{"formula": "Ta at the Σ9 (111)/(-1-15)[1-10] asymmetric tilt grain boundary in fcc Cu", "case": "substituting for Cu, 3.01 solute atoms per nm²", "xc": "DFT (r2SCAN)", "remark": "a lower structure may exist; the solute changed the boundary's structure", "closest Ta-Ta approach [Å]": 2.53, "minimum Ta-Cu distance [Å]": 2.71, "Ta solute Bader net charge [e]": 0.85, "expansion normal to the boundary relative to the clean boundary [Å]": 0.18}